First-principles data

DD-r2SCAN + one-dimensional multiphonon theory with HSE06 coupling run on InGaZnO4 (space group #10), Cr on the Ga site, cation-ordered cell, M = 2 μB at charge +1, M = 3 μB at charge 0 (remark: other routes probably dominate; depends on where the coupling is taken; such values missed their lab check badly, and real capture can be far faster) finished: direct multiphonon capture cross-section at 300 K (electron capture at charge +1) = 3.3e-17 cm²